DFT results

Formula  Space group  Functional  Bulk modulus [GPa]
BeHg3Te4  I-42m  r²SCAN  44
V2WRe2  R-3m  PBEsol  308
Pd5Cu  P-6m2, No. 187  SevenNet-0 (machine-learned potential)  159
NiRuCu3  Imm2, No. 44  SevenNet-l3i5 (machine-learned potential)  185